gas-phase conversion of MoO(NH₂)₂Cl₂ to MoO(NH₂)₃Cl via protonolysis by NH₃ with release of HCl; PBE0-D3(BJ)//ωB97X-D3(BJ) (remark: the same calculation in ωB97M-V missed its lab check on activation energies; a lower saddle may exist); relative enthalpy ΔH of the singlet TS in step 1 of 2 at 298 K (separated reactants as zero) 34.0 kJ mol⁻¹
amorphous In-Ga-Zn oxide (In:Ga:Zn = 1:2:1), Zn atom (bonded to 4 O; 2.51 Å from the defect) at interstitial H (charge +1; as a hydroxyl; nearest metals Ga at 2.5 Å, Zn at 2.5 Å, Zn at 2.6 Å, In at 2.8 Å and Ga at 3.0 Å); LAK on r²SCAN geometries (remark: such values missed their lab check; a learned potential made the glass); C_Q (e²qQ/h) of ⁶⁷Zn 21.7 MHz
chlorinated monoclinic HfO₂(-111) surface at a Cl coverage of 9.2 nm⁻², reaction Hf* + 4 Cl* + CF3COOH(g) → Hf vacancy + HfCl3(CF3COO)(g) + HCl(g) at a top Hf atom (originally bonded to 4 O and 3 Cl), surface unit cell of 1.31 nm²; rev-vdW-DF2//r²SCAN+rVV10 (remark: r2SCAN+rVV10 missed its lab check on which materials etch; includes the strain of a crowded layer; may include a rearrangement of the surface); overall reaction energy per removed atom 0.98 eV
polar o-Hf₀.₅Zr₀.₅O₂ with 3.12% of the cations replaced by Mg and 1.56% of the O sites left vacant as compensation, ε = +3% (biaxial), (001) film, Zr₁₆Hf₁₅MgO₆₃ SQS supercell, uniform P reversal, oxygen moving across the cation planes via a Pbcm structure; LDA (remark: the same calculation in r2SCAN+rVV10 missed its lab check; real films switch at far lower fields); homogeneous-switching coercive field from the path's steepest slope, forward 14.5 MV/cm; Ec (intrinsic, max. path slope, backward) 14.5 MV/cm
unpassivated (110) face of rutile-structured TiO₂, ordered monolayer of the thiol C11H25NS (R-SH → RS* + H*, R = 11-aminoundecyl, H* on a surface anion), 5.23 molecules/nm², 2 per cell; BEEF-vdW on rev-vdW-DF2 geometries (remark: not checked against measurements; sensitive to the slab's thickness; not every molecule is bonded to the surface; protons moved, so the layer isn't quite the equation's product); ΔE_rxn per molecule (vs uncoated surface + gas, negative if favourable) -1.07 eV
reaction SiH₂Cl₂* → SiH₂Cl* + Cl* on Si-terminated CoSi₂(111) precovered with 3.6 CO per nm², 1.12 nm² surface supercell; r²SCAN+rVV10//rev-vdW-DF2 (remark: the same calculation in rev-vdW-DF2 missed its lab check on clean surfaces' barriers); reaction barrier measured from the adsorbed reactant 0.92 eV; Ea,rev (from separately adsorbed products) 1.34 eV; transition-state energy relative to the gas-phase reactant 0.46 eV; transition-state destabilization relative to the clean surface, both energies referenced to the gas (positive = less stable) -0.03 eV
4H-CSi, Al–F complex (Al(Si)–F(C)), 4H polytype, charge +1, spin 1/2, on the hexagonal site of Si and the quasi-cubic site of C, about Cs symmetry, nucleus: Si with 4 C at 1.84 to 1.90 Å, 3.15 Å from the atom with the most spin; HSE06 (remark: this charge is never the stable one; the isotropic part lacks core polarization); A_iso(²⁹Si) -94.4 MHz; A_dip(²⁹Si) (A∥ = A_iso + 2A_dip) -1.59 MHz
aqueous conversion of [Fe(NO3)2(H2O)3] (pentagonal bipyramidal, quintet, ligand bound by 4 O) to [Fe(NO3)2(H2O)2] (octahedral, quintet, ligand bound by 4 O), balanced by liquid water; ligand, in any protonation state: nitrate; LC-ωPBE-D3(BJ)/SMD//B3LYP-D4 with no outer waters (remark: not checked against measurements); change in standard Gibbs free energy at 25 °C 14.3 kJ mol⁻¹
α-quartz SiO₂(0001) with a bare, siloxane-reconstructed surface, etch step (*O)2SiF2 + HF(g) → (*O)SiF3 + *OH (HF breaking the Si-O back bond; once the site has reacted with 2 HF), 1.44 nm² supercell; transition-state theory on HSE06-D3(BJ)//r²SCAN+rVV10 with a ωB97M-V cluster correction (remark: r2SCAN+rVV10 missed its lab check on barriers); log10 of the forward rate per vacant site (s⁻¹) from the gas at a reactant partial pressure of 1 Torr and 25 °C -9.2; log10 of the forward rate per vacant site (s⁻¹) from the gas at a reactant partial pressure of 1 Torr and 250 °C -4.6; log10 of the forward rate per vacant site (s⁻¹) from the gas at a reactant partial pressure of 1 Torr and 600 °C -2.0; log10 of the forward rate constant (s⁻¹) at 25 °C, starting from the adsorbed reactant -3.2; log10 of the forward rate constant (s⁻¹) at 250 °C, starting from the adsorbed reactant 2.7
H diffusion along the coincidence interface of Ir(111) with β-Si3N4(0001), matched at 25:3 surface cells, rotated by 30°, Si3N4 strained by 3.2% and 3.2%; RPBE (remark: the same calculation in r2SCAN missed its lab check; an idealized interface; some host atoms leave their sites in the lowest form); activation energy Q for diffusion parallel to [-101], incl. any defect formation 1.26 eV; activation energy Q for diffusion parallel to [1-21], incl. any defect formation 1.26 eV; change in diffusion activation energy from bulk to boundary (direction of lowest activation energy) 0.95 eV; activation energy in the easiest direction minus the bulk value, plus the segregation energy -0.94 eV
orthorhombic Si₂Zr [Cmcm, #63], Pd incorporated on the Si sublattice (Pd(Si)), most favorable crystallographically distinct site, rich conditions limited only by the pure elements or spontaneous vacancies, no other intermetallics or compounds included; optB86b-vdW on r²SCAN geometries (remark: not checked against measurements); Pd impurity formation energy in the Zr-rich limit, referenced to bulk Pd -1.58 eV; Pd impurity formation energy in the Si-rich limit, referenced to bulk Pd -0.57 eV
Si–N bond-breaking reaction of Si(NH₂)₃-NHSiH₃ (a cluster representing silicon nitride) with HF and H₃PO₄ in water, 3 extra explicit H2O, [preassociated etchant] = 1 M, associative mechanism; LC-ωPBE-D3(BJ)/SMD//B3LYP-D4 (remark: this method missed its lab check); G(TS3) − ΣG(isolated reactants) for Si–O bond making with H transfer at 25 °C -50.5 kJ mol⁻¹; Gibbs energy of the third reaction intermediate (adduct) minus the summed Gibbs energies of the individual reactants at 25 °C -134.6 kJ mol⁻¹; ΔG‡ of TS4 (H transfer) measured from the separated reactants at 25 °C -124.0 kJ mol⁻¹
Al2O3 on GaN(0001), Ga atom (bonded to 1 O at 1.91 Å, 2 N at 1.92 to 1.93 Å and 1 F at 1.95 Å; bonded to the added F; 0.6 Å into the GaN from the interface at the Ga face (0001) of GaN) at an N vacancy with added F (charge 0; 0.4 Å into the GaN from the interface at the Ga face (0001) of GaN) in a stack; PBEsol ΔSCF on HSE06 geometries (remark: atoms' shifts narrowly missed their lab check; one small model of the interface; the glass has partly ordered); EB(Ga 2p) − ⟨EB⟩(Ga 2p inside defect-free GaN) 0.98 eV; Ga 2p core-level shift in the initial-state approximation, relative to the average for atoms inside the GaN in the absence of the defect 0.68 eV; total Ga 2p BE shift minus its initial-state part (ref. mean line inside defect-free GaN) 0.30 eV
amorphous indium gallium zinc oxide with an atomic ratio of In:Ga:Zn = 2:1:1, Zn atom (bonded to 4 O; 3.47 Å from the defect) at an O vacancy holding one H (charge -1; as H on metal; the missing O was bonded to 1 In, 1 Ga and 1 Zn; nearest metals Ga at 1.5 Å, In at 1.9 Å, Zn at 2.4 Å, Ga at 3.4 Å and Ga at 3.6 Å); r2SCAN (remark: such values missed their lab check; a learned potential made the glass; it may ionize in a larger cell; metals trap two of the electrons, and in HSE06 such forms are almost never as stable as charge +1); C_Q (e²qQ/h) of ⁶⁷Zn -30.8 MHz; asymmetry ηQ of the quadrupole coupling tensor 0.21
C on N's site with added H near the interface of SiO2 on the polar faces of GaN, 3.9 Å into the GaN from interface 1, the Ga face, (0001), of GaN against SiO2; r2SCAN (remark: one site in one model; not checked against measurements); E_bind(H) referenced to H interstitial 4.8 Å deep in GaN, EF at valence-band maximum of GaN, positive for binding 0.81 eV; H trapping energy relative to the H interstitial 4.8 Å into GaN (positive = bound), EF at the gap center of GaN 1.30 eV; binding energy of H (positive for bound) referenced to the H interstitial 4.8 Å deep in GaN, EF at the conduction-band minimum of GaN 1.02 eV
cubic SrTiO3 [Pm-3m], Au on Ti's site; r2SCAN (remark: this charge state isn't settled); nearest-neighbour distance dNN of Au (neighbour: O), charge -1 1.99 angstrom; Au dopant offset from the lattice site at q = -1 0.02 angstrom
an O vacancy near the interface of amorphous ZrO2 on amorphous Al2O3, 5.2 Å into the amorphous Al2O3 from interface 1, at a site bonded to 3 Al, Fermi level at the VBM of amorphous ZrO2, against O2 molecules; HISS (remark: one site in one model; a nearby site is lower; a lower state of another sort isn't counted; a lower structure may be missing; not checked against measurements); E_form(q = +2) 0.76 eV
h-BN, Be–C complex (Be(B)–C(N)), at the measured lattice, charge 0, spin 1, about C2v symmetry, nucleus: C with 2 B at 1.50 Å and 1 Be at 1.76 Å, part of the defect and with the most spin; r²SCAN on HSE06 geometries (remark: the ground state is unsure); N↑ − N↓ in the atom's Voronoi cell 1.229 electrons
amorphous Hf₂Si₂O₅N₂ with one added Rh atom, net charge -1, Fermi energy at midgap, cell average over ground-state sites; r2SCAN (remark: not checked against measurements; a learned potential made the glass); solution energy relative to bulk Rh 2.25 eV; incorporation energy relative to an isolated Rh atom -3.15 eV
zinc-blende InP [F-43m], interstitial Au, charge +1, no free-carrier scattering, 1e20 defects/cm³; r²SCAN + T-matrix and Boltzmann transport (remark: this method missed its lab check on dopants that give free carriers; the defect's scattering is probably a little low); reduction in lattice thermal conductivity at 300 K 76 %; defect contribution to the thermal resistivity at 300 K 49 m K/kW
amorphous indium gallium zinc oxide with an atomic ratio of In:Ga:Zn = 5:1:6, O atom (neighbours Zn at 1.96 Å (which has 4 O), In at 2.13 Å (5 O), In at 2.17 Å (6 O), In at 2.22 Å (5 O)), pristine, quenched model 7, 1 eV broadening, energies calibrated against the measured ZnO peak; r²SCAN with half a core hole (remark: such values missed their lab check; a learned potential made the glass); O K-edge absorption onset at a cross section of 0.25 Mb 531.54 eV; O K-edge XAS centroid (528–548 eV) 538.57 eV; 1st peak energy in O K-XANES (of 3 peaks) 533.7 eV; hν at the 2nd of 3 O K-edge absorption maxima 537.4 eV; energy of the 3rd of 3 absorption maxima at the oxygen K edge 540.4 eV
P21/c HfO₂ with 6.25% of the cations replaced by La and 6.25% by P, zero stress, one Hf₂₈La₂P₂O₆₄ special quasirandom structure (SQS); r²SCAN+rVV10; ECN of O 2.9; average bond length of O 2.050 angstrom
interstitial H in amorphous Al-Sn-Zn-O with an Al:Sn:Zn atomic ratio of 1:2:4, averaged over sites; HSE06 + transition-state theory with r²SCAN prefactors (remark: a learned potential made the glass; not checked against measurements); log10(k/s⁻¹) for the lowest-barrier proton transfer between O atoms at 100 °C, q = +1 5.5; log10(k/s⁻¹) for the lowest-barrier proton transfer between O atoms at 250 °C, q = +1 7.6; log10(k/s⁻¹) for the lowest-barrier proton transfer between O atoms at 400 °C, q = +1 8.8
a single Mg adatom at a B step (with a triangular microfacet) of Pt(111); transition-state theory on RPBE with PBEsol's prefactor (remark: the same calculation in r2SCAN+rVV10 missed its lab check on barriers; the program warned about an electronic state); downhill hop rate across the step edge, per path, 25 °C 200000 s⁻¹; downhill hop rate across the step edge, per path, 100 °C 5.7e+06 s⁻¹; downhill hop rate across the step edge, per path, 250 °C 2.5e+08 s⁻¹; downhill hop rate across the step edge, per path, 400 °C 2.1e+09 s⁻¹